Calculated properties

| Formula | Case | Theory | Remark | Energy referenced to carbon adsorbed on the surface [eV] |
|---|---|---|---|---|
| subsurface C interstitial at the Al-terminated NiAl(100) surface | 1.5 C atoms/nm², lowest-energy site 2.15–4.3 Å below the surface | RPBE on rescaled rev-vdW-DF2 geometries | the same calculation in rev-vdW-DF2 missed its lab check on pure metals | 2.73 |